bismuth aluminum oxide (BiAlO₃) (#140), lattice fixed to that of InAlO₃
functional: DFT (PBEsol)
conduction-band effective mass: 0.22 mₑ

ScLuSi₂O₇ (#5), (100) biaxial strain, ε = +2.4%
functional: optB88-vdW
conduction-band effective mass: 2.40 mₑ

hafnium zirconium titanium oxide (Hf₂ZrTiO₈) (#8), -1.5% [001] uniaxial strain
functional: DFT (PBE)
conduction-band effective mass: 1.04 mₑ

tungsten molybdenum sulfide (WMoS₄), free-standing 2D crystal, +1% in-plane biaxial strain
functional: GFN1-xTB (tight binding)
conduction-band effective mass: 0.48 mₑ

copper indium gallium oxide (Cu₂InGaO₄) (#164)
functional: DFT (PBEsol)
conduction-band effective mass: 0.46 mₑ

rubidium hexafluorostannate(IV) (Rb₂SnF₆) (#164)
functional: DFT (PBE)
conduction-band effective mass: 0.70 mₑ

TiCa₂SiO₆ (#123)
functional: DFT (PBEsol)
remark: doubtful
conduction-band effective mass: 0.53 mₑ

Pb5Zr3Ti2O15 (R3m), -2.4% biaxial strain in the (0001) plane
functional: DFT-LDA
conduction-band effective mass: 1.59 mₑ